Calculated properties

MgSiO3 (C2/m), (001) surface, 5.5 Å film / PBEsol / mean distance to the closest neighbouring atom 1.691 Å / z_max − z_min of the slab's atomic positions 4.339 Å / minimum distance between any two atoms 1.586 Å
(001)-oriented bcc In surface, t_film = 11.5 Å / PBE / mean distance to the closest neighbouring atom 3.266 Å / z_max − z_min of the slab's atomic positions 9.284 Å / minimum distance between any two atoms 3.265 Å
(10-10)-oriented Sc2InGaO6 surface (P-3m1, no. 164), t_film = 11.7 Å / PBEsol / mean distance to the closest neighbouring atom 2.025 Å / z_max − z_min of the slab's atomic positions 10.85 Å / minimum distance between any two atoms 1.884 Å
PtSeTe (P3m1), (11-20) surface, 7.9 Å film / PBE / mean distance to the closest neighbouring atom 2.539 Å / z_max − z_min of the slab's atomic positions 6.224 Å / minimum distance between any two atoms 2.448 Å
(100)-oriented VMnSi4 surface (C2/m, no. 12), t_film = 3.8 Å / PBEsol / mean distance to the closest neighbouring atom 2.429 Å / z_max − z_min of the slab's atomic positions 2.422 Å / minimum distance between any two atoms 2.399 Å
B20 RhGe (P213), (001) surface, 9.7 Å film / PBEsol / mean distance to the closest neighbouring atom 2.481 Å / z_max − z_min of the slab's atomic positions 7.942 Å / minimum distance between any two atoms 2.451 Å
(101)-oriented TiMo5 surface (P4/mmm, no. 123), t_film = 12.0 Å / PBE / mean distance to the closest neighbouring atom 2.646 Å / z_max − z_min of the slab's atomic positions 10.62 Å / minimum distance between any two atoms 2.534 Å
Cu2O (Pn-3m), (111) surface, 7.3 Å film / PBEsol / mean distance to the closest neighbouring atom 1.830 Å / z_max − z_min of the slab's atomic positions 6.177 Å / minimum distance between any two atoms 1.813 Å